DFT results

crystal	symmetry	system	functional	result
BaTeO₄	P2₁/c	(001) slab, 13.5 Å thick film	HSE06	mean distance to the nearest neighbour 2.009 Å; distance between the film's outermost nuclei 11.44 Å; shortest distance between two atoms 1.828 Å
PdAu₂Sn₆	-	thin (100)-oriented layer, about 10 Å thick, orientation given in the ordered crystal's axes, with lead in place of the outermost tin	PBEsol	mean distance to the nearest neighbour 2.750 Å; height between the outermost atoms 9.718 Å; distance from a replaced site to the nearest atom of the rest of the film 2.848 Å